Calculated properties

Within a collision-limit estimate on ωB97M(2)//PBE0-D3(BJ), the gas-phase reaction RuI2 → RuI + I (remark: not checked against measurements; spin-orbit coupling is treated only roughly) is found to have a log10 of an upper bound on the high-pressure rate constant in s⁻¹ (200 °C) of -13.2, a log10 of an upper bound on the high-pressure rate constant in s⁻¹ (300 °C) of -8.0 and a log10 of an upper bound on the high-pressure rate constant in s⁻¹ (400 °C) of -4.4. Within optB88-vdW//r2SCAN+rVV10, the reaction O-H* + Hf(NMe2)4 → O-Hf(NMe2)3* + HNMe2 (Hf(NMe2)4 = tetrakis(dimethylamido)hafnium) at a full inhibitor layer of acetylacetone (enol) (bound by Hacac + OH* → C5H7O2* + H2O; 3.0 per nm²) on hydroxylated ZrO2(-111) in the monoclinic phase, with 4.5 bridging OH/nm² (1.33 nm² cell) (remark: not checked against measurements) is found to have a reaction energy (from the separated reactants to the adsorbed products) of 1.97 eV. Mg–SH bond cleavage in gas-phase Mg(SH) was studied in B2GP-PLYP-D3(BJ)//ωB97X-D3(BJ) (remark: not checked against measurements), where its bond dissociation energy at 0 K equals 2.01 eV. Within transition-state theory on r2SCAN+rVV10, the reaction [C3H8N]* + HfCl4 → Cl* + [C3H8N]HfCl3* at a full inhibitor layer of trimethylamine (bound by NMe3 → C3H8N* + ½ H2; 3.4 per nm²) on clean (110) surface of tungsten (1.48 nm² cell, gas at 10 Pa) (remark: not checked against measurements; a product has no bond to the surface, and might desorb; includes a rearrangement of the surface; the product can fall back, so it assumes a further step that takes 1 s; the top may be a constrained point on the way into the layer; with estimated vibrations) is found to have a log10 of the net rate per site in s⁻¹, ignoring competing reactions (150 °C) of -7.5, a log10 of the net rate per site in s⁻¹, ignoring competing reactions (250 °C) of -8.8 and a log10 of the net rate per site in s⁻¹, ignoring competing reactions (350 °C) of -9.6. Within B2GP-PLYP-D3(BJ)//ωB97X-D3(BJ), the gas-phase dissociative ionization e⁻ + GeMe3(OSiH3) → GeMe3⁺ + SiH3O + 2 e⁻ (remark: not checked against measurements) is found to have a thermochemical threshold energy at 0 K of 11.17 eV. Within r2SCAN+rVV10//PBE0-D3(BJ), the gas-phase reaction NCCHO → HCN + CO (remark: not checked against measurements) is found to have a reaction enthalpy at 298 K of 3.7 kJ/mol. An unsupported (111) film with a thickness of 1.37 nm, made of Mo (molybdenum) (Im-3m) (15 atomic layers, 300 K, current along [1-21]) was studied in RPBE on rescaled r2SCAN geometries (remark: not checked against measurements), where its ballistic conductance per width equals 9.10 G₀/nm, its ballistic conductance per cross-sectional area equals 0.513 ×10¹⁵ S/m², its ratio to the bulk's ballistic conductance per area equals 0.424 and its ratio to the bulk's conductivity (at the same constant relaxation time) equals 0.145. Within unimolecular rate theory on r2SCAN-D4//PBE0-D3(BJ), gaseous SiI3OCH(CH3)2 (10 Pa in 100 Pa of N2) (remark: the same calculation in ωB97M-V missed its lab check on main-group rates) is found to have a log10 of the total one-step unimolecular decomposition rate in s⁻¹ (100 °C) of -13.6, a log10 of the total one-step unimolecular decomposition rate in s⁻¹ (200 °C) of -7.8, a log10 of the total one-step unimolecular decomposition rate in s⁻¹ (300 °C) of -3.9, a log10 of the total one-step unimolecular decomposition rate in s⁻¹ (400 °C) of -1.2 and a temperature at which the total one-step unimolecular decomposition rate reaches 0.01 s⁻¹ of 365 °C. The reaction O-H* + SiHCl3 → O-SiHCl2* + HCl on amorphous Si2N2O (1.7 NH2/nm², 3.4 OH/nm², 3.4 NH/nm²) (1.18 nm² cell) was studied in optB88-vdW//r2SCAN+rVV10 (remark: not checked against measurements; its edge-sharing tetrahedra may be unusually reactive; one patch of a glass that a learned potential made; the slab has a lower form), where its reaction energy (from the separated reactants to the separated products) equals -0.63 eV. TiCl3⁻ formation through loss of neutral SiH3 in DEA to gaseous Ti(SiH3)Cl3 was studied in CCSD(T)//ωB97X-D3(BJ) (remark: not checked against measurements; some of this molecule's thresholds have a large triples correction), where its thermochemical threshold energy at 0 K equals -0.14 eV. Si at the F position (Si_F) in α-aluminum trifluoride was studied in DFT-HSE06 (remark: a charge may not be stable), where its emission width at 300 K (electron capture at charge +2) equals 0.91 eV. gaseous BCl3(CO) was studied in PBE0-D3(BJ), where its B-Cl distance (centre to ligand) equals 1.815 Å, its B-C distance (centre to ligand) equals 1.633 Å, its intrinsic atomic orbital charge on the central B equals 0.03 e and its Bader charge on the central B equals 2.04 e. Within B2GP-PLYP-D3(BJ)//ωB97X-D3(BJ), the electron-induced heterolytic cleavage OsOF → OsO⁺ + F⁻ in the gas phase (remark: not checked against measurements; a ground state's spin is unsure) is found to have a thermochemical threshold energy at 0 K of 10.99 eV. Al(C2H5)3 adsorbed on Al/Sc-terminated Al3Sc(111) precovered with 16.4 Al per nm² (1.16 nm² cell) was studied in rev-vdW-DF2 (remark: this method missed its lab check on clean surfaces; the surface itself rearranges; an adsorbed state may be short-lived), where its adsorption energy (negative if bound) equals -1.46 eV and its change in adsorption energy from the clean surface (positive if weaker) equals -0.03 eV. O at the C position (O_C) in 4H-carborundum (4H polytype, hexagonal (h) C site, charge +2, no free-carrier scattering, 1e20 defects/cm³) was studied in r2SCAN + T-matrix and Boltzmann transport (remark: this method missed its lab check on dopants that give free carriers; the defect's scattering is probably a little low), where its lattice thermal conductivity at 300 K (perpendicular to c) equals 255 W/(m K) and its lattice thermal conductivity at 300 K (along c) equals 213 W/(m K). Within scalar-relativistic ωB97M-V, a free pair of neutral beryllium and barium atoms (lowest electronic state found, head-on collision, by centre-of-mass energy) (remark: not checked against measurements) is found to have a distance of closest approach (at 1000 eV) of 0.3846 Å and a distance of closest approach (at 3000 eV) of 0.2386 Å. An O atom (neighbours Zn at 1.88 Å (which has 4 O), Zn at 1.89 Å (3 O), In at 2.18 Å (6 O); 2.64 Å from the defect) at interstitial H (charge -1; as H on metal; nearest metals Ga at 1.6 Å, Zn at 1.8 Å, Zn at 2.9 Å, Zn at 3.2 Å and Zn at 3.3 Å) in a-InGaZnO4 was studied in HSE06 on r2SCAN geometries (remark: such values missed their lab check; a learned potential made the glass; the structure isn't a minimum in HSE06; usually not the lowest form at this charge), where its quadrupole coupling C_Q of ¹⁷O equals 4.29 MHz and its field-gradient asymmetry η equals 0.10. the reaction Mo((CH3)3CN)2(N(CH3)2)2(NH)* → Mo((CH3)3CN)2(N(CH3)2)2* + NH* on Mo/N-terminated β-Mo2N(001) was studied in rev-vdW-DF2 (remark: this method missed its lab check), where its activation barrier from the adsorbed reactant equals 0.55 eV. Within DFT (LDA), monoclinic (P21/c) Hf0.5Zr0.5O2 with Ga on 9.38% of the cation sites and V on 9.38% of the cation sites (stress-free, one quasi-random Hf13Zr13Ga3V3O64 cell) (remark: not checked against measurements) is found to have a shortest edge of the pseudocubic cell of 5.033 Å, a middle edge of the pseudocubic cell of 5.058 Å and a longest edge of the pseudocubic cell of 5.268 Å. A surface O atom (bonded to 3 In, and to Hf of the adsorbate; 0.3 Å below the adsorbate-free surface's top heavy atom) beside the adsorbed product of the step O-H* + Hf(NMe2)4 → O-Hf(NMe2)3* + HNMe2 on hydroxylated bixbyite In2O3(111), with 3.4 bridging OH per nm² (coverage 0.56 per nm²) was studied in PBEsol ΔSCF on r2SCAN+rVV10 geometries (remark: its lab check passed, but had no case like this; the product may have lower forms), where its core-level O 1s binding energy (from the vacuum level of the adsorbate-free surface, calibrated to one measured line) equals 534.31 eV and its core-level O 1s binding-energy shift (relative to the substrate's own line) equals 0.25 eV. The reaction Si-N + HF → Si-F + H-N of one molecule with one Si-N bond in Si3N4 (amorphous) (at one 1.78 Å bond picked for a low transition state, with the attacked Si bonded to 4 N, and the leaving N to 3 Si at angles of 116° and 125° to the bond) was studied in PBE0-D3(BJ) on r2SCAN+rVV10 geometries (remark: a learned potential made the glass), where its computed gap of the cell at Γ (before the molecule comes) equals 4.89 eV and its computed gap of the cell at Γ (with the molecule beside it, before it reacts) equals 4.80 eV. The reaction RuO4 → RuO3* + O* at a full inhibitor layer of pyrrole (bound by pyrrole → C4H4N* + ½ H2; 3.9 per nm²), less one molecule per cell, on bare TiN(100) (1.78 nm² cell, gas at 10 Pa) was studied in transition-state theory on optB88-vdW//r2SCAN+rVV10 (remark: not checked against measurements; an unconfirmed saddle; other bonds change too; the inhibitors move aside, over an unknown barrier; with estimated vibrations), where its log10 of the net rate per site in s⁻¹, ignoring competing reactions (150 °C) equals 4.3, its log10 of the net rate per site in s⁻¹, ignoring competing reactions (250 °C) equals 4.3 and its log10 of the net rate per site in s⁻¹, ignoring competing reactions (350 °C) equals 4.2. A Ga atom (bonded to 4 O at 1.82 to 1.86 Å) in amorphous multicomponent oxide with In, Ga and Zn cations in a mole ratio of 5:1:3 (defect-free, quenched sample 3) was studied in HSE06 on r2SCAN geometries (remark: such values missed their lab check; a learned potential made the glass), where its quadrupole coupling C_Q of ⁷¹Ga equals -11.7 MHz. Within HSE06 on r2SCAN geometries, an O atom (bonded to 3 In and 1 Zn; 3.80 Å from the defect) at interstitial H (charge +1; as a hydroxyl; nearest metals In at 2.5 Å, In at 2.7 Å, In at 2.8 Å, In at 2.8 Å and In at 2.9 Å) in amorphous In-Zn-O with In:Zn = 5:1 (remark: such values missed their lab check; a learned potential made the glass) is found to have a quadrupole coupling C_Q of ¹⁷O of -3.20 MHz.